Simulation summary

r²SCAN predicts that an O atom (bonded to 3 In and 1 Ga at 1.87 to 2.23 Å) in amorphous In-Ga-Zn-O (In:Ga:Zn = 2:1:3) (sample 3, generated by quenching, no defect introduced) (remark: such values missed their lab check; a learned potential made the glass) has a ¹⁷O quadrupolar coupling constant C_Q of 3.53 MHz and an electric field gradient asymmetry parameter of 0.46.
HSE06 on r2SCAN geometries predicts that an O atom (bonded to 1 In and 2 Ga at 1.86 to 2.11 Å) in amorphous In-Ga-Zn-O (In:Ga:Zn = 1:4:1) (sample 7, generated by quenching, no defect introduced) (remark: such values missed their lab check; a learned potential made the glass) has a ¹⁷O quadrupolar coupling constant C_Q of 5.79 MHz.
LAK on r2SCAN geometries predicts that an O atom (bonded to 3 Ga; 3.33 Å from the defect) at interstitial H (charge -1; as a hydroxyl; nearest metals Ga at 2.4 Å, Ga at 2.5 Å, Ga at 2.6 Å, Ga at 2.6 Å and Ga at 2.9 Å) in amorphous Ga-Zn-O with Ga:Zn = 5:1 (remark: such values missed their lab check; a learned potential made the glass; metals trap two of the electrons; includes a lasting rearrangement of the glass) has a ¹⁷O quadrupolar coupling constant C_Q of 4.81 MHz.
LAK on r2SCAN geometries gives an O atom (bonded to 1 In and 2 Ga; 2.55 Å from the defect) at an O vacancy with one H 2.3 Å away (charge -1; as H on metal; the missing O was bonded to 1 In and 3 Ga; the metals nearest to the vacant site are Ga at 1.6 Å, Ga at 1.7 Å, Ga at 2.3 Å, In at 2.7 Å and Ga at 3.3 Å) in amorphous In-Ga-O with In:Ga = 1:2 (remark: such values missed their lab check; a learned potential made the glass; metals trap two of the electrons, and in HSE06 such forms are almost never as stable as charge +1) a ¹⁷O quadrupolar coupling constant C_Q of 5.01 MHz.
r²SCAN predicts that an O atom (bonded to 3 In and 1 Ga; 3.32 Å from the defect) at interstitial H (charge +1; as a hydroxyl; nearest metals Zn at 2.5 Å, In at 2.5 Å, In at 2.8 Å, In at 2.9 Å and Ga at 2.9 Å) in amorphous In-Ga-Zn-O (In:Ga:Zn = 3:1:2) (remark: such values missed their lab check; a learned potential made the glass) has a ¹⁷O quadrupolar coupling constant C_Q of 3.30 MHz and an electric field gradient asymmetry parameter of 0.73.
HSE06 on r2SCAN geometries predicts that an O atom (bonded to 1 In and 3 Zn; 2.90 Å from the defect) at an O vacancy holding one H (charge -1; as H on metal; the missing O was bonded to 3 In and 2 Zn; nearest metals In at 1.8 Å, Zn at 2.1 Å, In at 2.3 Å, In at 2.8 Å and Zn at 2.9 Å) in amorphous In-Zn-O with In:Zn = 1:2 (remark: such values missed their lab check; a learned potential made the glass; it may ionize in a larger cell; metals trap two of the electrons, and in HSE06 such forms are almost never as stable as charge +1) has a ¹⁷O quadrupolar coupling constant C_Q of -3.29 MHz.
HSE06 on r2SCAN geometries predicts that an O atom (bonded to 1 In and 2 Ga; to 2 In and 2 Ga without the defect; 3.68 Å from the defect) at an O vacancy holding two H (charge +2; as one H on metal and a hydroxyl; the missing O was bonded to 1 In and 2 Ga; nearest metals Ga at 1.8 Å, Ga at 2.0 Å, In at 2.6 Å, In at 3.3 Å and In at 3.3 Å) in amorphous In-Ga oxide (In:Ga = 2:1) (remark: such values missed their lab check; a learned potential made the glass; includes a lasting rearrangement of the glass) has a ¹⁷O quadrupolar coupling constant C_Q of -3.44 MHz.
LAK on r2SCAN geometries predicts that an O atom (bonded to 3 Ga; 3.02 Å from the defect) at an O vacancy (charge 0; the missing O was bonded to 3 Ga; nearest metals Ga at 1.5 Å, Ga at 1.6 Å, Ga at 2.1 Å, Ga at 3.3 Å and Ga at 3.4 Å) in amorphous In-Ga-O with In:Ga = 1:5 (remark: such values missed their lab check; a learned potential made the glass) has a ¹⁷O quadrupolar coupling constant C_Q of 6.34 MHz.
LAK on r2SCAN geometries gives an O atom (bonded to 4 In; 3.67 Å from the defect) at an O vacancy holding two H (charge +2; as one H on metal and a hydroxyl; the missing O was bonded to 2 In and 2 Ga; nearest metals Ga at 1.8 Å, In at 2.4 Å, Ga at 2.4 Å, In at 2.4 Å and Ga at 3.4 Å) in amorphous In-Ga-O with In:Ga = 3:1 (remark: such values missed their lab check; a learned potential made the glass; the sign means little, as η is near 1) a ¹⁷O quadrupolar coupling constant C_Q of 1.65 MHz.
LAK on r2SCAN geometries predicts that an O atom (bonded to 2 Ga and 1 Zn; 2.99 Å from the defect) at an O vacancy holding two H (charge 0; as two H on metals; the missing O was bonded to 2 Ga and 1 Zn; nearest metals Ga at 1.8 Å, Zn at 2.0 Å, Ga at 2.8 Å, Zn at 3.2 Å and Zn at 3.3 Å) in amorphous Ga-Zn-O with Ga:Zn = 1:5 (remark: such values missed their lab check; a learned potential made the glass; includes a lasting rearrangement of the glass) has a ¹⁷O quadrupolar coupling constant C_Q of 5.26 MHz.
HSE06 on r2SCAN geometries gives an O atom (bonded to 1 Ga and 3 Zn; to 1 Ga and 2 Zn without the defect; 2.44 Å from the defect) at an O vacancy with one H 4.1 Å away (charge +1; as H on metal; the missing O was bonded to 2 Ga and 1 Zn; the metals nearest to the vacant site are Zn at 2.0 Å, Ga at 2.5 Å, Ga at 3.3 Å, In at 3.6 Å and In at 3.7 Å) in low-density amorphous InGaZnO₄ (4.75 g/cm³) (remark: such values missed their lab check; a learned potential made the glass; includes a lasting rearrangement of the glass) a ¹⁷O quadrupolar coupling constant C_Q of 3.23 MHz.
r²SCAN gives an O atom (bonded to 3 Ga at 1.87 to 1.95 Å) in amorphous Ga-Zn oxide (Ga:Zn = 1:1) (defect-free, quenched sample 5) (remark: such values missed their lab check; a learned potential made the glass) a ¹⁷O quadrupolar coupling constant C_Q of 5.69 MHz and an electric field gradient asymmetry parameter of 0.58.
HSE06 on r2SCAN geometries gives an O atom (bonded to 3 Ga; 2.82 Å from the defect) at interstitial H (charge -1; as H on metal; nearest metals Ga at 1.6 Å, Ga at 2.0 Å, Ga at 2.5 Å, Ga at 3.1 Å and Zn at 3.4 Å) in amorphous Ga-Zn-O with Ga:Zn = 2:1 (remark: such values missed their lab check; a learned potential made the glass; usually not the lowest form at this charge) a ¹⁷O quadrupolar coupling constant C_Q of 3.68 MHz.
HSE06 on r2SCAN geometries predicts that an O atom (bonded to 1 In and 2 Ga; 2.71 Å from the defect) at an O vacancy with one H 3.0 Å away (charge -1; as H on metal; the missing O was bonded to 2 Ga and 1 Zn; the metals nearest to the vacant site are Zn at 1.8 Å, In at 2.0 Å, In at 2.5 Å, Ga at 3.3 Å and Ga at 3.5 Å) in amorphous In-Ga-Zn-O (In:Ga:Zn = 2:3:1) (remark: such values missed their lab check; a learned potential made the glass; metals trap two of the electrons, and in HSE06 such forms are almost never as stable as charge +1; includes a lasting rearrangement of the glass) has a ¹⁷O quadrupolar coupling constant C_Q of 4.94 MHz.
LAK on r2SCAN geometries predicts that an O atom (bonded to 4 In; 3.35 Å from the defect) at interstitial H (charge -1; as H on metal; nearest metals In at 1.7 Å, Zn at 2.2 Å, Ga at 3.0 Å, In at 3.1 Å and In at 3.5 Å) in amorphous In-Ga-Zn-O (In:Ga:Zn = 10:1:1) (remark: such values missed their lab check; a learned potential made the glass; usually not the lowest form at this charge; includes a lasting rearrangement of the glass; the sign means little, as η is near 1) has a ¹⁷O quadrupolar coupling constant C_Q of 1.25 MHz.
HSE06 on r2SCAN geometries predicts that an O atom (bonded to 2 In and 2 Ga at 1.95 to 2.47 Å) in amorphous In-Ga-Zn-O (In:Ga:Zn = 3:1:1) (sample 6, generated by quenching, no defect introduced) (remark: such values missed their lab check; a learned potential made the glass) has a ¹⁷O quadrupolar coupling constant C_Q of 1.35 MHz.